DFT results

1. ZrHf3Si4 (Pm, monoclinic): MACE-MPA-0 (machine-learned potential) configurational energy relative to the ordered Cmc21 structure containing 40% unlike pairs -0.791 meV per atom